| Compound | Symmetry | Functional | Compression modulus [GPa] |
|---|---|---|---|
| rhombohedral PtPd2Ge4 | R-3m | MACE-MPA-0 (machine-learned potential) | 102 |
| CeTi2B2 | I4/mmm | MACE-MPA-0 (machine-learned potential) | 143 |